Relaxed structures from a DFT study of C on N's site next to O on N's site in AlN (P63mc)

They can include metastable forms, forms that only their symmetry keeps from distorting, and reference structures, such as a clean host or a free molecule. Many lattices were held, and may come from another functional. Learned potentials proposed many of the starting structures, and made any amorphous part.

A supercell with the defect (36 Al, 1 C, 34 N and 1 O atoms), relaxed in r2SCAN:
72
Lattice="-7.7678 -2.6908 -4.9789 7.7678 2.6908 -4.9789 4.6607 -8.0725 4.9789" pbc="T T T"
N -1.561 -0.919 -8.055
N 1.547 -0.897 -8.054
Al 0.003 -1.805 -7.458
C -1.57 -4.476 -5.557
N 1.583 -4.476 -5.57
N 4.661 -4.489 -5.572
N -3.136 -1.786 -5.576
N 0.021 -1.772 -5.564
N 4.663 0.895 -5.551
N 3.111 -1.794 -5.549
Al 4.669 -0.9 -5.077
Al 1.542 -6.271 -4.987
Al 4.652 -6.276 -4.977
Al -3.116 -3.586 -4.951
Al 0.004 -3.585 -4.972
Al 3.119 -3.594 -4.979
Al -1.555 -0.916 -4.981
Al 1.556 -0.888 -4.978
Al 6.216 1.799 -4.979
N -4.659 -6.272 -3.082
N -1.551 -6.31 -3.054
N 1.559 -6.281 -3.082
N 4.657 -6.285 -3.079
N 7.763 -6.274 -3.076
N 0.032 -3.574 -3.051
N 3.132 -3.575 -3.077
N 6.208 -3.593 -3.121
N -1.557 -0.901 -3.078
N 1.573 -0.887 -3.078
O 4.637 -0.884 -3.134
N 7.769 -0.889 -3.121
N -3.134 -3.572 -3.035
Al -1.547 -4.488 -2.552
Al -3.111 -7.183 -2.49
Al 0.005 -7.179 -2.488
Al 3.106 -7.18 -2.486
Al 6.212 -7.177 -2.487
Al -4.672 -4.486 -2.483
Al 1.566 -4.487 -2.486
Al 4.675 -4.491 -2.479
Al 7.761 -4.481 -2.486
Al -3.114 -1.783 -2.483
Al 0.002 -1.789 -2.488
Al 3.07 -1.816 -2.467
Al 6.282 -1.834 -2.459
Al 9.321 -1.788 -2.49
Al 4.658 0.934 -2.466
N -1.562 -9.859 -0.584
N 0.008 -7.175 -0.594
N 3.101 -7.193 -0.589
N 6.219 -7.176 -0.588
N -1.552 -4.482 -0.606
N 1.567 -4.488 -0.592
N 4.651 -4.521 -0.588
N 7.776 -4.51 -0.589
N 10.869 -4.486 -0.587
N -0.006 -1.781 -0.594
N 3.081 -1.78 -0.598
Al -0.012 -8.959 0.006
Al -1.55 -6.283 -0.03
Al 1.558 -6.28 0.001
Al 4.654 -6.295 0.001
Al 7.764 -6.28 -0.001
Al 0.011 -3.584 -0.031
Al 3.122 -3.586 -0.004
Al 6.209 -3.594 0.006
Al 1.54 -0.888 0.006
N 1.55 -6.276 1.902
N 4.655 -6.289 1.902
N 7.773 -6.299 1.9
Al 3.1 -7.177 2.492
Al 6.207 -7.169 2.499

A supercell with the defect (36 Al, 1 C, 34 N and 1 O atoms), relaxed in HSE06:
72
Lattice="-7.7678 -2.6908 -4.9789 7.7678 2.6908 -4.9789 4.6607 -8.0725 4.9789" pbc="T T T"
N -1.561 -0.919 -8.055
N 1.547 -0.898 -8.053
Al 0.003 -1.805 -7.458
C -1.57 -4.476 -5.557
N 1.583 -4.476 -5.57
N 4.66 -4.489 -5.572
N -3.136 -1.785 -5.576
N 0.021 -1.771 -5.564
N 4.663 0.895 -5.55
N 3.111 -1.794 -5.549
Al 4.669 -0.9 -5.078
Al 1.542 -6.271 -4.987
Al 4.651 -6.276 -4.977
Al 0.004 -3.584 -4.972
Al 3.119 -3.595 -4.98
Al -1.555 -0.916 -4.982
Al 1.556 -0.888 -4.978
Al 6.216 1.799 -4.979
Al -3.117 -3.586 -4.95
N -4.659 -6.272 -3.082
N -1.551 -6.31 -3.053
N 1.559 -6.281 -3.082
N 4.657 -6.286 -3.078
N 7.763 -6.274 -3.075
N 0.032 -3.574 -3.051
N 3.132 -3.574 -3.076
N 6.208 -3.593 -3.121
N -1.557 -0.9 -3.078
N 1.573 -0.887 -3.077
O 4.637 -0.883 -3.135
N 7.769 -0.889 -3.121
N -3.134 -3.572 -3.034
Al -1.547 -4.488 -2.552
Al -3.111 -7.183 -2.49
Al 0.005 -7.179 -2.489
Al 3.106 -7.18 -2.486
Al 6.212 -7.177 -2.487
Al -4.672 -4.487 -2.483
Al 1.567 -4.487 -2.487
Al 4.675 -4.491 -2.48
Al 7.761 -4.481 -2.486
Al -3.114 -1.783 -2.483
Al 0.002 -1.789 -2.488
Al 3.07 -1.816 -2.467
Al 6.283 -1.834 -2.46
Al 9.321 -1.788 -2.491
Al 4.658 0.935 -2.466
N -1.563 -9.859 -0.584
N 0.008 -7.175 -0.594
N 3.101 -7.194 -0.589
N 6.219 -7.176 -0.588
N -1.552 -4.482 -0.605
N 1.568 -4.488 -0.592
N 4.651 -4.521 -0.587
N 7.776 -4.511 -0.589
N 10.869 -4.486 -0.586
N -0.006 -1.781 -0.593
N 3.08 -1.78 -0.597
Al -0.013 -8.959 0.006
Al -1.55 -6.283 -0.031
Al 1.558 -6.28 0.001
Al 4.654 -6.296 0
Al 7.764 -6.28 -0.001
Al 0.011 -3.584 -0.032
Al 3.122 -3.586 -0.004
Al 6.209 -3.595 0.006
Al 1.539 -0.888 0.006
N 1.55 -6.276 1.903
N 4.655 -6.289 1.902
N 7.773 -6.298 1.901
Al 3.1 -7.177 2.492
Al 6.206 -7.169 2.499

A supercell with the defect (36 Al, 1 C, 34 N and 1 O atoms), relaxed in PBEsol:
72
Lattice="-7.7678 -2.6908 -4.9789 7.7678 2.6908 -4.9789 4.6607 -8.0725 4.9789" pbc="T T T"
N -1.56 -0.92 -8.054
N 1.546 -0.898 -8.053
Al 0.002 -1.806 -7.458
C -1.572 -4.475 -5.554
N 1.582 -4.475 -5.57
N 4.661 -4.49 -5.573
N -3.137 -1.787 -5.574
N 0.021 -1.772 -5.563
N 3.11 -1.795 -5.548
N 4.663 0.897 -5.549
Al 4.671 -0.901 -5.081
Al 1.541 -6.27 -4.988
Al 4.651 -6.276 -4.977
Al 0.006 -3.584 -4.972
Al 3.119 -3.595 -4.979
Al -1.556 -0.918 -4.982
Al 1.556 -0.887 -4.978
Al 6.216 1.8 -4.979
Al -3.12 -3.584 -4.946
N -4.66 -6.272 -3.081
N -1.551 -6.311 -3.054
N 1.559 -6.281 -3.083
N 4.656 -6.286 -3.078
N 7.762 -6.273 -3.074
N 0.034 -3.573 -3.051
N 3.133 -3.575 -3.076
N 6.207 -3.592 -3.123
N -1.557 -0.901 -3.078
N 1.574 -0.886 -3.077
O 4.639 -0.885 -3.136
N 7.768 -0.889 -3.124
N -3.135 -3.571 -3.03
Al -1.546 -4.488 -2.556
Al -3.112 -7.184 -2.491
Al 0.006 -7.181 -2.489
Al 3.106 -7.181 -2.486
Al 6.212 -7.177 -2.487
Al -4.674 -4.487 -2.482
Al 1.569 -4.488 -2.487
Al 4.676 -4.491 -2.48
Al 7.759 -4.478 -2.486
Al -3.114 -1.781 -2.481
Al 0.004 -1.787 -2.489
Al 3.074 -1.815 -2.468
Al 6.279 -1.832 -2.461
Al 9.318 -1.787 -2.492
Al 4.658 0.931 -2.467
N -1.563 -9.859 -0.583
N 0.01 -7.175 -0.594
N 3.101 -7.196 -0.588
N 6.219 -7.176 -0.588
N -1.549 -4.483 -0.61
N 1.57 -4.488 -0.592
N 4.652 -4.522 -0.587
N 7.775 -4.51 -0.589
N 10.868 -4.486 -0.586
N -0.006 -1.78 -0.594
N 3.081 -1.779 -0.596
Al -0.013 -8.958 0.006
Al -1.549 -6.282 -0.034
Al 1.559 -6.28 0.001
Al 4.653 -6.297 0
Al 7.764 -6.28 0
Al 0.012 -3.584 -0.035
Al 3.124 -3.585 -0.004
Al 6.209 -3.597 0.006
Al 1.539 -0.888 0.007
N 1.549 -6.275 1.903
N 4.654 -6.289 1.902
N 7.772 -6.299 1.901
Al 3.099 -7.177 2.492
Al 6.206 -7.169 2.5

A supercell with the defect (36 Al, 1 C, 34 N and 1 O atoms), relaxed in RPBE:
72
Lattice="-7.7678 -2.6908 -4.9789 7.7678 2.6908 -4.9789 4.6607 -8.0725 4.9789" pbc="T T T"
N -1.56 -0.919 -8.054
N 1.546 -0.898 -8.052
Al 0.002 -1.806 -7.457
C -1.571 -4.476 -5.553
N 1.581 -4.475 -5.57
N 4.661 -4.489 -5.573
N -3.137 -1.787 -5.573
N 0.021 -1.773 -5.562
N 3.11 -1.795 -5.548
N 4.663 0.897 -5.549
Al 4.671 -0.901 -5.084
Al 1.541 -6.27 -4.988
Al 4.651 -6.276 -4.977
Al 0.004 -3.585 -4.973
Al 3.119 -3.595 -4.98
Al -1.556 -0.918 -4.982
Al 1.556 -0.887 -4.978
Al 6.217 1.8 -4.979
Al -3.117 -3.586 -4.947
N -4.66 -6.272 -3.081
N -1.551 -6.311 -3.054
N 1.559 -6.281 -3.083
N 4.656 -6.285 -3.078
N 7.762 -6.273 -3.074
N 0.034 -3.573 -3.051
N 3.133 -3.576 -3.076
N 6.207 -3.592 -3.122
N -1.557 -0.9 -3.078
N 1.573 -0.886 -3.077
O 4.64 -0.886 -3.135
N 7.767 -0.889 -3.123
N -3.135 -3.571 -3.031
Al -1.546 -4.488 -2.558
Al -3.112 -7.184 -2.492
Al 0.006 -7.18 -2.49
Al 3.106 -7.181 -2.486
Al 6.211 -7.177 -2.487
Al -4.674 -4.487 -2.482
Al 1.569 -4.488 -2.487
Al 4.676 -4.491 -2.479
Al 7.759 -4.478 -2.486
Al -3.115 -1.781 -2.481
Al 0.004 -1.787 -2.49
Al 3.072 -1.816 -2.467
Al 6.28 -1.833 -2.458
Al 9.318 -1.787 -2.492
Al 4.659 0.933 -2.466
N -1.563 -9.859 -0.583
N 0.01 -7.175 -0.594
N 3.101 -7.195 -0.588
N 6.219 -7.176 -0.588
N -1.549 -4.483 -0.611
N 1.57 -4.488 -0.592
N 4.652 -4.521 -0.586
N 7.775 -4.509 -0.589
N 10.868 -4.486 -0.586
N -0.006 -1.78 -0.594
N 3.082 -1.779 -0.595
Al -0.013 -8.958 0.006
Al -1.549 -6.282 -0.034
Al 1.559 -6.28 0.001
Al 4.653 -6.297 0
Al 7.764 -6.28 -0.001
Al 0.012 -3.584 -0.035
Al 3.124 -3.585 -0.004
Al 6.209 -3.595 0.005
Al 1.539 -0.888 0.006
N 1.549 -6.275 1.903
N 4.654 -6.29 1.902
N 7.772 -6.299 1.901
Al 3.099 -7.177 2.492
Al 6.206 -7.169 2.5
